Simulation summary

Within r2SCAN, Na₂Al₂SiS₆ [Cc, No. 9] is found to have a DOS effective mass m_d* of the conduction band of 0.58 mₑ, an effective density of states for electrons at T = 300 K of 1.1e+19 per cm³, an energy separation to the next conduction band of 0.41 eV, a m_h* of 4.2 mₑ, a valence-band density-of-states effective mass of 6.6 mₑ and a N_v at 300 K of 4.3e+20 per cm³.
Within r2SCAN, Sr₂Np₂O₇ [P2₁/m, No. 11] is found to have a DOS effective mass m_d* of the conduction band of 19 mₑ, an effective density of states for electrons at T = 300 K of 2.1e+21 per cm³, an energy distance to the next-lowest conduction band with the same spin orientation of 0.00 eV, a m_h* of 10 mₑ, a valence-band density-of-states effective mass of 10 mₑ and a N_v at 300 K of 8.4e+20 per cm³.
CsBr₃ [Pnma, No. 62] was studied in r2SCAN+rVV10, where its DOS effective mass m_d* of the conduction band equals 10 mₑ, its effective density of states for electrons at T = 300 K equals 8.1e+20 per cm³, its energy separation to the next conduction band equals 0.00 eV, its m_h* equals 3.2 mₑ, its valence-band density-of-states effective mass equals 6.1 mₑ and its N_v at 300 K equals 3.8e+20 per cm³.
Within r2SCAN+rVV10, Cs2ZnGeCl6 [Fm-3m] is found to have a DOS effective mass m_d* of the conduction band of 0.80 mₑ, an effective density of states for electrons at T = 300 K of 1.8e+19 per cm³, an energy separation to the next conduction band of 2.48 eV, a m_h* of 0.68 mₑ, a valence-band density-of-states effective mass of 2.4 mₑ and a N_v at 300 K of 9.5e+19 per cm³.
CrUF₆ [C2/m, No. 12] was studied in r2SCAN+U, where its DOS effective mass m_d* of the conduction band equals 5.4 mₑ, its effective density of states for electrons at T = 300 K equals 3.2e+20 per cm³, its energy distance to the next-lowest conduction band with the same spin orientation equals 0.06 eV, its energy separation to the opposite-spin conduction band minimum equals 0.94 eV, its m_h* equals 5.3 mₑ and its valence-band density-of-states effective mass equals 6.6 mₑ.
NaNpTaO₆ [P3̄1c, No. 163] was studied in r2SCAN, where its DOS effective mass m_d* of the conduction band equals 16 mₑ, its effective density of states for electrons at T = 300 K equals 1.6e+21 per cm³, its energy distance to the next-lowest conduction band with the same spin orientation equals 0.00 eV, its energy separation to the opposite-spin conduction band minimum equals 0.10 eV, its valence-band density-of-states effective mass equals 25 mₑ and its N_v at 300 K equals 3.1e+21 per cm³.
C₈H₂₀BNaO₄ [P2₁2₁2, No. 18] was studied in r2SCAN+rVV10, where its DOS effective mass m_d* of the conduction band equals 2.1 mₑ, its effective density of states for electrons at T = 300 K equals 7.4e+19 per cm³, its energy separation to the next conduction band equals 0.14 eV, its m_h* equals 24 mₑ, its valence-band density-of-states effective mass equals 16 mₑ and its N_v at 300 K equals 1.6e+21 per cm³.
Within r2SCAN, LaZn₃As₃ [Ama2, No. 40] is found to have a DOS effective mass m_d* of the conduction band of 1.0 mₑ, an effective density of states for electrons at T = 300 K of 2.6e+19 per cm³, an energy separation to the next conduction band of 0.04 eV, a m_h* of 0.44 mₑ, a valence-band density-of-states effective mass of 0.58 mₑ and a N_v at 300 K of 1.1e+19 per cm³.
Rb₂GdTmO₄ [P3̄m1, No. 164] was studied in r2SCAN, where its DOS effective mass m_d* of the conduction band equals 0.96 mₑ, its effective density of states for electrons at T = 300 K equals 2.4e+19 per cm³, its energy distance to the next-lowest conduction band with the same spin orientation equals 0.06 eV, its m_h* equals 3.1 mₑ, its valence-band density-of-states effective mass equals 5.1 mₑ and its N_v at 300 K equals 2.9e+20 per cm³.
K₂RuO₃(OH)₂ [P2₁2₁2₁, No. 19] was studied in r2SCAN, where its DOS effective mass m_d* of the conduction band equals 26 mₑ, its effective density of states for electrons at T = 300 K equals 3.3e+21 per cm³, its energy distance to the next-lowest conduction band with the same spin orientation equals 0.00 eV, its valence-band density-of-states effective mass equals 18 mₑ, its N_v at 300 K equals 1.9e+21 per cm³ and its splitting between the top valence band and the next same-spin band equals 0.00 eV.
KCu₇S₄ [P1, No. 1] was studied in r2SCAN, where its DOS effective mass m_d* of the conduction band equals 0.38 mₑ, its effective density of states for electrons at T = 300 K equals 5.8e+18 per cm³, its energy separation to the next conduction band equals 0.98 eV, its m_h* equals 1.1 mₑ, its valence-band density-of-states effective mass equals 2.5 mₑ and its N_v at 300 K equals 9.8e+19 per cm³.
Within r2SCAN+rVV10, RbGdBeTe3 [Cmcm] is found to have a DOS effective mass m_d* of the conduction band of 0.75 mₑ, an effective density of states for electrons at T = 300 K of 1.6e+19 per cm³, an energy distance to the next-lowest conduction band with the same spin orientation of 0.12 eV, a m_h* of 0.52 mₑ, a valence-band density-of-states effective mass of 0.98 mₑ and a N_v at 300 K of 2.4e+19 per cm³.